Calculated properties

S vacancy with 2 F atoms added near the interface between amorphous HfO2 and monolayer WS2, distance to interface 1 = 1.5 Å, in 1L-WS2
functional: HSE06+D3(BJ)
remark: one site in one model; one charge is only metastable; a nearby site is lower; a lower state of another sort isn't counted; includes a wider rearrangement of the stack; this method missed its lab check
-2/-3 transition energy above the valence-band top of single-layer WS2: 2.43 eV